Relaxed structures from a DFT study of interstitial O at the C core of the Frank partial of vacancy type in SiC (P63mc)

They can include metastable forms and reference structures, such as a clean host or a free molecule. Learned potentials proposed many of the starting structures, and made any amorphous part.

The defect in the dipole's cell (C360OSi360, charge +2), relaxed in r2SCAN:
721
Lattice="15.9459 -19.0004 0.0069 16.0182 19.0004 0.1043 0 0 12.3107" pbc="T T T"
C 17.709 -11.625 0.034
C 15.935 -9.071 0.035
C 14.203 -6.493 0.04
C 10.72 -3.73 0.043
Si 5.34 2.983 0.035
C 5.351 4.915 0.046
Si 21.258 -10.869 0.06
C 21.252 -8.986 0.06
Si 19.473 -8.426 0.054
Si 24.798 -8.037 0.067
C 19.484 -6.541 0.069
Si 15.99 -5.93 0.059
Si 21.24 -5.86 0.074
C 16.04 -4.061 0.085
C 21.258 -3.995 0.091
Si 17.804 -3.436 0.097
Si 12.565 -3.348 0.078
C 17.88 -1.563 0.131
C 12.693 -1.522 0.144
Si 16.144 -0.935 0.129
Si 21.363 -0.911 0.144
C 8.961 2.846 0.104
C 14.281 3.406 0.128
C 19.486 3.422 0.144
Si 10.716 3.738 0.122
Si 21.242 3.989 0.142
Si 16.023 4.055 0.131
C 10.676 5.595 0.101
Si 7.103 5.755 0.073
C 16.001 5.928 0.112
C 21.268 5.85 0.107
Si 12.449 6.372 0.105
Si 17.763 6.569 0.11
C 7.121 7.658 0.067
C 12.463 8.25 0.091
C 17.763 8.463 0.093
Si 10.656 8.682 0.082
Si 15.986 9.077 0.09
C 10.662 10.562 0.067
Si 10.982 -0.889 0.177
C 11.016 0.899 0.222
C 16.116 0.93 0.155
Si 14.378 1.547 0.152
Si 19.538 1.552 0.205
C 21.274 0.918 0.293
Si 9.195 0.997 0.303
Si 6.316 0.266 1.299
C 8.006 -3.322 1.405
C 4.468 -0.344 1.419
C 25.255 0.463 1.353
C 16.758 -16.745 1.514
C 13.222 -14.037 1.518
Si 15.018 -13.483 1.535
C 9.725 -11.103 1.525
Si 13.282 -10.826 1.545
C 7.943 -8.398 1.51
Si 11.521 -8.162 1.539
C 11.533 -6.28 1.547
C 6.169 -5.679 1.493
Si 7.975 -5.238 1.474
C 2.624 -2.897 1.475
Si 4.445 -2.3 1.464
Si 24.229 -1.102 1.541
Si 0.755 0.332 1.483
Si 27.177 0.532 1.494
C 6.322 2.307 1.53
Si 2.629 2.898 1.527
C 18.599 -14.184 1.557
Si 20.383 -13.487 1.585
C 15.036 -11.567 1.556
C 20.391 -11.568 1.594
Si 18.598 -10.981 1.578
C 18.596 -9.087 1.588
C 13.268 -8.935 1.556
C 23.924 -8.744 1.605
Si 16.83 -8.452 1.579
Si 22.119 -8.296 1.602
C 16.849 -6.565 1.597
C 22.121 -6.431 1.611
Si 18.615 -5.932 1.61
Si 13.354 -5.843 1.578
Si 23.868 -5.706 1.603
C 18.653 -4.061 1.632
C 13.415 -3.994 1.608
C 23.847 -3.887 1.599
Si 15.2 -3.422 1.627
Si 20.403 -3.401 1.636
Si 9.834 -3.028 1.582
Si 25.5 -2.974 1.597
C 29.108 -2.933 1.58
C 30.875 -0.304 1.574
C 27.355 2.521 1.578
Si 29.173 3.028 1.598
Si 8.025 3.309 1.624
Si 23.869 3.798 1.581
C 8.018 5.215 1.619
C 23.925 5.645 1.595
C 13.364 5.838 1.647
Si 25.746 5.998 1.611
Si 9.77 6.098 1.634
Si 15.12 6.536 1.648
Si 20.407 6.505 1.644
C 9.793 7.979 1.623
Si 7.979 8.381 1.606
C 15.119 8.422 1.632
C 20.411 8.389 1.628
Si 23.989 8.71 1.616
Si 13.325 8.941 1.627
Si 18.65 9.075 1.629
C 13.318 10.841 1.61
C 18.639 10.977 1.616
Si 11.509 11.3 1.604
Si 22.202 11.404 1.614
Si 16.854 11.633 1.611
C 11.497 13.214 1.594
C 16.841 13.557 1.596
Si 13.215 14.089 1.59
Si 18.634 14.174 1.596
Si 14.963 16.757 1.578
C 15.298 -1.558 1.663
C 20.496 -1.541 1.674
C 9.967 -1.197 1.747
Si 13.579 -0.922 1.669
Si 18.739 -0.936 1.676
C 13.572 0.921 1.699
C 18.693 0.928 1.73
Si 11.837 1.503 1.723
Si 16.957 1.562 1.698
C 11.671 3.315 1.664
C 16.887 3.438 1.673
C 22.084 3.36 1.686
Si 13.405 3.989 1.665
Si 18.634 4.055 1.678
C 18.633 5.931 1.653
Si 22.162 1.515 1.873
C 8.773 -0.09 1.954
C 7.305 -0.563 2.614
Si 24.472 1.275 2.837
Si 7.194 -2.519 2.901
C 14.026 -16.689 3.031
Si 15.851 -16.088 3.05
Si 8.853 -7.867 3.044
C 8.847 -5.966 3.018
Si 5.316 -4.951 3.026
C 5.358 -2.999 2.999
C 1.72 -0.316 3.007
Si 3.566 0.321 2.993
C 15.899 -14.165 3.073
Si 17.693 -13.54 3.091
Si 12.372 -13.299 3.059
C 17.708 -11.626 3.11
C 12.378 -11.386 3.079
Si 15.935 -10.964 3.099
Si 21.258 -10.867 3.133
Si 10.634 -10.579 3.066
C 15.936 -9.071 3.112
C 21.252 -8.985 3.136
C 10.602 -8.686 3.072
Si 14.182 -8.371 3.101
Si 19.473 -8.425 3.131
Si 24.798 -8.036 3.144
C 14.204 -6.494 3.117
C 19.483 -6.54 3.147
C 24.802 -6.166 3.142
Si 15.991 -5.931 3.137
Si 10.68 -5.593 3.08
Si 26.522 -5.266 3.139
C 10.738 -3.732 3.105
Si 12.58 -3.351 3.147
Si 22.994 -3.313 3.137
C 26.495 -3.337 3.134
Si 28.156 -2.332 3.113
C 23.157 -1.417 3.111
C 28.052 -0.269 3.059
Si 29.944 0.359 3.103
C 3.573 2.25 3.054
Si 5.385 2.925 3.078
C 24.689 3.093 3.1
Si 26.533 3.323 3.124
C 5.37 4.884 3.109
C 26.593 5.246 3.147
Si 7.105 5.761 3.143
Si 23.066 6.324 3.145
C 7.12 7.662 3.143
C 10.662 10.564 3.144
Si 14.172 11.554 3.146
C 14.149 13.496 3.131
C 19.533 13.511 3.136
Si 15.928 14.191 3.132
C 15.905 16.122 3.118
Si 17.725 16.758 3.118
Si 21.239 -5.859 3.152
C 16.041 -4.061 3.164
C 21.257 -3.995 3.169
Si 17.806 -3.436 3.175
C 17.886 -1.565 3.209
C 12.747 -1.527 3.207
Si 11.059 -0.882 3.219
Si 16.152 -0.937 3.207
Si 21.36 -0.912 3.222
C 16.132 0.927 3.237
Si 14.403 1.549 3.23
C 8.984 2.852 3.181
C 14.288 3.407 3.208
C 19.483 3.422 3.222
Si 10.736 3.748 3.197
Si 21.24 3.988 3.22
Si 16.029 4.057 3.21
C 10.682 5.602 3.178
C 21.268 5.85 3.185
C 16.004 5.93 3.19
Si 12.455 6.377 3.183
Si 17.765 6.571 3.188
C 23.071 8.2 3.153
C 12.465 8.253 3.169
C 17.764 8.465 3.171
Si 10.657 8.685 3.159
Si 21.316 8.95 3.162
Si 15.987 9.079 3.168
C 21.303 10.846 3.154
C 15.973 10.984 3.153
Si 19.537 11.585 3.151
C 11.081 0.911 3.285
Si 9.271 1.011 3.342
Si 19.534 1.551 3.283
C 21.27 0.918 3.371
Si 6.405 0.256 4.379
C 25.255 0.463 4.43
Si 7.991 -5.254 4.535
C 8.046 -3.352 4.47
Si 4.47 -2.296 4.528
C 4.538 -0.345 4.506
Si 0.782 0.335 4.545
C 16.77 -16.743 4.582
C 18.604 -14.185 4.625
C 13.223 -14.036 4.595
Si 15.019 -13.482 4.612
Si 20.387 -13.488 4.643
C 15.036 -11.566 4.633
C 9.726 -11.102 4.602
Si 13.282 -10.826 4.622
C 13.268 -8.934 4.634
C 7.946 -8.392 4.585
Si 11.52 -8.161 4.615
C 11.532 -6.28 4.622
C 6.178 -5.673 4.57
Si 9.876 -3.039 4.635
C 2.643 -2.89 4.552
Si 24.228 -1.102 4.619
C 30.891 -0.301 4.644
Si 27.177 0.532 4.571
C 6.353 2.303 4.622
Si 2.641 2.898 4.588
C 20.392 -11.569 4.662
Si 18.599 -10.982 4.652
C 18.597 -9.087 4.665
C 23.924 -8.742 4.682
Si 16.83 -8.452 4.657
Si 22.118 -8.296 4.679
C 16.848 -6.565 4.676
C 22.12 -6.431 4.689
Si 18.615 -5.932 4.688
Si 13.354 -5.844 4.656
Si 23.868 -5.706 4.681
C 18.652 -4.061 4.711
C 13.416 -3.994 4.688
C 23.847 -3.886 4.677
Si 15.203 -3.423 4.707
Si 20.402 -3.401 4.715
Si 25.5 -2.973 4.674
C 29.113 -2.93 4.657
C 15.308 -1.56 4.745
Si 13.594 -0.926 4.75
C 27.355 2.521 4.655
Si 29.174 3.029 4.675
Si 8.029 3.336 4.683
C 11.68 3.322 4.747
Si 23.869 3.798 4.659
Si 13.415 3.995 4.746
C 8.019 5.229 4.69
C 23.925 5.645 4.672
C 13.368 5.842 4.726
C 18.633 5.932 4.731
Si 25.746 5.999 4.688
Si 9.773 6.106 4.709
Si 15.123 6.539 4.726
Si 20.408 6.505 4.721
C 9.793 7.984 4.7
Si 7.978 8.383 4.683
C 15.12 8.424 4.71
C 20.412 8.39 4.704
Si 23.991 8.713 4.692
Si 13.327 8.944 4.705
Si 18.65 9.076 4.706
C 13.319 10.843 4.688
C 18.642 10.98 4.693
Si 11.51 11.301 4.682
Si 22.204 11.407 4.689
Si 16.856 11.636 4.688
C 11.498 13.216 4.672
C 16.847 13.562 4.674
Si 13.218 14.091 4.667
Si 18.642 14.179 4.67
Si 14.971 16.761 4.653
C 20.495 -1.541 4.754
C 10.096 -1.215 4.771
Si 18.738 -0.936 4.757
C 13.598 0.917 4.781
C 18.693 0.928 4.812
Si 11.882 1.515 4.789
Si 16.957 1.561 4.784
C 16.886 3.438 4.755
C 22.084 3.36 4.764
Si 18.634 4.055 4.757
C 8.945 -0.142 4.919
Si 22.161 1.515 4.95
C 7.613 -0.634 5.608
Si 24.472 1.275 5.915
Si 7.23 -2.592 5.953
C 14.03 -16.688 6.105
Si 15.857 -16.088 6.122
C 15.903 -14.165 6.148
Si 12.373 -13.299 6.136
Si 10.635 -10.579 6.144
Si 8.855 -7.874 6.122
C 8.849 -5.967 6.098
Si 5.322 -4.952 6.1
C 5.382 -2.98 6.076
C 1.729 -0.31 6.077
C 28.056 -0.268 6.133
Si 3.569 0.339 6.059
C 3.571 2.264 6.121
Si 5.362 2.98 6.14
Si 17.698 -13.541 6.164
C 17.711 -11.626 6.186
C 12.379 -11.385 6.157
Si 15.936 -10.964 6.176
Si 21.258 -10.869 6.208
C 15.936 -9.071 6.19
C 21.251 -8.986 6.213
C 10.603 -8.685 6.15
Si 14.181 -8.37 6.179
Si 19.472 -8.425 6.209
Si 24.798 -8.036 6.221
C 14.202 -6.493 6.197
C 19.483 -6.54 6.225
C 24.802 -6.166 6.219
Si 15.99 -5.931 6.217
Si 21.239 -5.859 6.23
Si 10.686 -5.6 6.158
Si 26.523 -5.265 6.217
C 16.039 -4.061 6.246
C 21.256 -3.995 6.247
C 10.736 -3.737 6.185
Si 12.584 -3.355 6.229
Si 22.994 -3.313 6.215
C 26.496 -3.336 6.211
Si 28.157 -2.331 6.189
C 23.157 -1.417 6.189
Si 29.95 0.36 6.174
Si 9.366 1.129 6.235
C 8.986 2.9 6.244
C 24.689 3.093 6.178
Si 26.534 3.323 6.202
C 5.363 4.912 6.172
C 26.593 5.246 6.225
Si 7.106 5.766 6.219
Si 23.067 6.324 6.222
C 7.121 7.664 6.221
C 23.072 8.201 6.229
C 12.465 8.255 6.246
C 17.763 8.465 6.248
Si 10.657 8.686 6.238
Si 21.316 8.948 6.238
Si 15.987 9.08 6.246
C 10.662 10.565 6.222
C 21.304 10.845 6.229
C 15.974 10.985 6.23
Si 14.173 11.555 6.224
Si 19.538 11.586 6.228
C 14.152 13.498 6.209
C 19.54 13.517 6.214
Si 15.931 14.194 6.208
C 15.913 16.126 6.195
Si 17.735 16.765 6.191
Si 17.805 -3.436 6.256
C 17.883 -1.564 6.292
C 12.756 -1.532 6.295
Si 11.077 -0.889 6.287
Si 16.148 -0.937 6.294
Si 21.361 -0.911 6.3
C 16.125 0.928 6.325
Si 14.393 1.547 6.328
C 14.283 3.406 6.294
C 19.484 3.422 6.301
Si 10.751 3.772 6.28
Si 21.241 3.989 6.298
Si 16.027 4.056 6.291
C 10.684 5.614 6.257
C 16.002 5.929 6.27
C 21.268 5.851 6.262
Si 12.458 6.381 6.261
Si 17.764 6.57 6.267
C 11.122 0.906 6.356
C 21.271 0.918 6.45
Si 19.536 1.552 6.363
C 7.703 -0.14 7.014
C 25.256 0.462 7.507
C 6.175 -5.684 7.649
Si 7.993 -5.301 7.627
C 8.025 -3.341 7.581
C 2.655 -2.876 7.63
Si 4.483 -2.265 7.604
C 4.483 -0.294 7.606
Si 0.772 0.337 7.617
Si 27.18 0.532 7.647
C 16.768 -16.743 7.658
C 18.604 -14.183 7.703
C 13.225 -14.036 7.672
Si 15.021 -13.483 7.688
Si 20.385 -13.482 7.726
C 15.037 -11.567 7.71
C 20.393 -11.567 7.741
C 9.727 -11.103 7.68
Si 18.599 -10.981 7.73
Si 13.282 -10.826 7.7
C 18.596 -9.087 7.742
C 13.267 -8.934 7.712
Si 16.829 -8.452 7.735
C 7.947 -8.396 7.663
Si 11.52 -8.162 7.695
C 11.529 -6.277 7.705
Si 13.353 -5.843 7.738
Si 9.869 -3.054 7.71
C 29.112 -2.93 7.733
Si 24.229 -1.102 7.696
C 30.887 -0.301 7.717
C 6.256 2.467 7.72
C 27.357 2.521 7.732
Si 2.637 2.902 7.667
Si 23.869 3.798 7.736
C 23.925 5.646 7.75
C 11.498 13.215 7.749
Si 13.217 14.091 7.744
Si 18.643 14.187 7.745
Si 14.97 16.76 7.728
C 23.923 -8.742 7.76
Si 22.118 -8.297 7.756
C 16.848 -6.565 7.754
C 22.12 -6.432 7.766
Si 18.615 -5.933 7.766
Si 23.868 -5.706 7.758
C 18.652 -4.061 7.79
C 13.411 -3.993 7.773
C 23.847 -3.887 7.754
Si 15.198 -3.422 7.789
Si 20.402 -3.401 7.793
Si 25.5 -2.974 7.751
C 15.293 -1.557 7.833
C 20.495 -1.541 7.833
C 10.014 -1.203 7.803
Si 13.574 -0.922 7.846
Si 18.738 -0.936 7.837
Si 6.169 0.595 7.807
Si 29.175 3.029 7.75
Si 8.012 3.336 7.787
C 11.659 3.31 7.835
C 16.888 3.438 7.834
C 22.085 3.361 7.841
Si 13.401 3.987 7.83
Si 18.635 4.055 7.835
C 8.017 5.227 7.77
C 13.36 5.836 7.805
C 18.633 5.932 7.809
Si 25.747 5.998 7.766
Si 9.768 6.105 7.792
Si 15.118 6.535 7.805
Si 20.408 6.505 7.799
C 9.792 7.983 7.778
Si 7.978 8.384 7.762
C 15.118 8.422 7.787
C 20.412 8.39 7.781
Si 23.991 8.709 7.77
Si 13.325 8.942 7.784
Si 18.65 9.074 7.783
C 13.318 10.842 7.766
C 18.641 10.979 7.768
Si 11.509 11.301 7.76
Si 22.202 11.39 7.766
Si 16.856 11.637 7.766
C 16.85 13.566 7.751
C 8.835 -0.23 7.879
C 13.56 0.919 7.876
C 18.693 0.929 7.892
Si 11.821 1.498 7.915
Si 16.958 1.562 7.865
Si 22.163 1.515 8.027
Si 24.474 1.274 8.992
Si 7.164 -2.947 9.144
C 14.029 -16.689 9.183
Si 15.854 -16.089 9.201
C 15.903 -14.166 9.226
Si 17.697 -13.54 9.245
Si 12.374 -13.3 9.214
C 12.38 -11.386 9.234
Si 10.635 -10.581 9.222
C 10.603 -8.688 9.229
Si 8.856 -7.882 9.205
C 8.845 -5.976 9.189
Si 10.678 -5.595 9.241
Si 5.301 -5.018 9.191
C 5.346 -2.976 9.171
C 1.686 -0.313 9.16
C 28.055 -0.269 9.21
Si 3.491 0.341 9.176
C 3.548 2.271 9.217
C 17.711 -11.625 9.264
Si 15.936 -10.964 9.254
Si 21.257 -10.869 9.289
C 15.935 -9.071 9.268
C 21.251 -8.987 9.292
Si 14.181 -8.37 9.257
Si 19.472 -8.426 9.287
Si 24.798 -8.036 9.3
C 14.202 -6.493 9.276
C 19.484 -6.541 9.303
C 24.802 -6.167 9.296
Si 15.99 -5.93 9.295
Si 21.239 -5.86 9.308
Si 26.522 -5.266 9.294
C 16.039 -4.061 9.324
C 21.258 -3.996 9.324
C 10.717 -3.718 9.271
Si 17.804 -3.436 9.333
Si 12.568 -3.349 9.311
Si 22.995 -3.313 9.292
C 26.496 -3.337 9.288
Si 28.156 -2.332 9.266
C 23.158 -1.417 9.266
O 6.657 0.1 9.276
Si 29.947 0.359 9.251
C 8.912 2.803 9.329
Si 5.33 3.026 9.278
C 24.69 3.093 9.255
Si 26.535 3.323 9.279
C 5.349 4.936 9.28
C 26.594 5.246 9.302
C 10.665 5.588 9.335
Si 7.105 5.764 9.308
C 16.001 5.928 9.347
C 21.268 5.851 9.34
Si 23.067 6.323 9.3
Si 12.445 6.369 9.34
Si 17.763 6.57 9.344
C 7.121 7.663 9.301
C 12.461 8.248 9.324
C 23.072 8.2 9.307
C 17.763 8.464 9.325
Si 10.655 8.683 9.317
Si 21.316 8.944 9.317
Si 15.986 9.077 9.323
C 10.661 10.563 9.3
C 21.301 10.841 9.308
C 15.973 10.983 9.306
Si 14.172 11.553 9.301
Si 19.531 11.572 9.307
C 14.149 13.496 9.286
C 19.522 13.509 9.294
Si 15.927 14.191 9.286
C 15.905 16.122 9.271
Si 17.721 16.76 9.271
C 17.88 -1.563 9.37
C 12.688 -1.521 9.374
Si 10.978 -0.896 9.405
Si 16.143 -0.935 9.373
Si 21.363 -0.911 9.377
C 10.941 0.888 9.431
C 16.12 0.929 9.401
Si 14.384 1.547 9.404
Si 19.538 1.552 9.44
C 14.283 3.405 9.37
C 19.486 3.423 9.378
Si 10.696 3.725 9.359
Si 21.242 3.989 9.375
Si 16.025 4.055 9.368
Si 9.079 0.912 9.484
C 21.274 0.918 9.527
C 25.256 0.462 10.585
C 16.757 -16.744 10.742
C 7.945 -8.398 10.744
C 6.167 -5.696 10.735
Si 7.987 -5.314 10.734
C 8.011 -3.391 10.694
C 2.619 -2.897 10.709
Si 4.426 -2.283 10.73
C 4.355 -0.329 10.73
Si 0.75 0.334 10.708
Si 27.179 0.532 10.725
C 18.598 -14.18 10.788
C 13.224 -14.037 10.75
Si 15.02 -13.484 10.767
Si 20.377 -13.47 10.822
C 15.037 -11.567 10.788
C 20.389 -11.559 10.827
C 9.726 -11.104 10.758
Si 18.596 -10.978 10.811
Si 13.282 -10.826 10.778
C 18.595 -9.085 10.821
C 13.266 -8.934 10.789
C 23.924 -8.744 10.838
Si 16.829 -8.452 10.813
Si 22.118 -8.298 10.835
Si 11.519 -8.16 10.773
C 16.849 -6.565 10.831
C 22.12 -6.432 10.844
C 11.527 -6.274 10.782
Si 18.615 -5.933 10.843
Si 13.351 -5.841 10.814
Si 23.868 -5.707 10.836
C 13.406 -3.991 10.847
C 23.848 -3.887 10.832
Si 9.842 -3.048 10.824
Si 25.5 -2.974 10.829
C 29.109 -2.933 10.811
Si 24.23 -1.103 10.774
C 30.875 -0.304 10.799
Si 6.085 0.403 10.762
C 6.248 2.369 10.827
C 27.357 2.521 10.81
Si 2.623 2.904 10.762
Si 29.175 3.028 10.829
Si 23.87 3.798 10.814
C 23.926 5.645 10.827
Si 25.747 5.997 10.844
Si 7.978 8.381 10.841
Si 23.99 8.708 10.85
C 13.317 10.84 10.842
C 18.638 10.976 10.848
Si 11.509 11.299 10.837
Si 16.852 11.632 10.844
C 11.497 13.214 10.826
C 16.84 13.557 10.829
Si 13.215 14.088 10.822
Si 18.628 14.175 10.835
Si 14.963 16.757 10.807
C 18.653 -4.061 10.866
Si 15.193 -3.42 10.864
Si 20.403 -3.401 10.87
C 15.276 -1.555 10.903
C 20.497 -1.541 10.909
Si 13.55 -0.921 10.915
Si 18.74 -0.935 10.912
C 13.529 0.92 10.932
Si 16.959 1.563 10.937
Si 7.995 3.297 10.871
C 11.65 3.301 10.897
C 16.888 3.439 10.909
C 22.085 3.361 10.919
Si 13.391 3.981 10.899
Si 18.635 4.055 10.912
C 8.012 5.208 10.851
C 13.357 5.832 10.881
C 18.633 5.932 10.886
Si 9.763 6.094 10.87
Si 15.115 6.533 10.881
Si 20.408 6.504 10.877
C 9.791 7.977 10.856
C 15.117 8.42 10.865
C 20.412 8.389 10.86
Si 13.323 8.939 10.86
Si 18.649 9.072 10.862
Si 22.198 11.386 10.851
C 9.928 -1.216 10.976
C 18.694 0.929 10.967
Si 11.772 1.484 10.958
Si 22.164 1.515 11.105
C 8.715 -0.109 11.172
C 7.249 -0.575 11.805
Si 24.474 1.274 12.069
C 5.335 -3.006 12.239
Si 7.155 -2.506 12.158
C 14.026 -16.69 12.263
Si 15.85 -16.089 12.284
C 15.9 -14.166 12.306
Si 17.693 -13.54 12.327
Si 12.373 -13.3 12.292
C 12.379 -11.387 12.312
Si 15.935 -10.964 12.333
Si 10.635 -10.58 12.3
C 10.603 -8.688 12.306
Si 14.181 -8.37 12.334
Si 8.854 -7.879 12.287
C 8.847 -5.979 12.274
Si 10.678 -5.595 12.324
Si 5.305 -4.958 12.269
Si 28.155 -2.333 12.345
C 23.159 -1.417 12.343
C 1.662 -0.318 12.254
C 28.052 -0.27 12.29
Si 3.465 0.326 12.263
Si 29.943 0.358 12.335
C 3.539 2.261 12.301
C 24.689 3.093 12.333
C 24.802 -6.167 12.374
Si 26.522 -5.266 12.372
Si 22.995 -3.313 12.37
C 26.495 -3.337 12.366
Si 26.534 3.323 12.357
C 26.593 5.245 12.38
Si 23.067 6.323 12.378
C 23.071 8.199 12.386
Si 21.315 8.945 12.397
C 21.3 10.84 12.39
C 15.972 10.981 12.385
Si 14.171 11.551 12.379
Si 19.533 11.58 12.386
C 14.146 13.493 12.364
C 19.526 13.506 12.37
Si 15.922 14.187 12.366
C 15.895 16.117 12.351
Si 17.706 16.755 12.356
